Computed values

| compound | symmetry | functional | net magnetization [μ_B/atom] |
|---|---|---|---|
| CoPd2S2 | No. 72 | r²SCAN | 0.00 |